Computed values

Crystal  Space group  Case  Theory  Density of states within about 0.4 eV of the Fermi level [states/eV per atom]
NbW<sub>3</sub>S<sub>3</sub>Se<sub>5</sub>  P3m1  3 GPa  TPSS  0.231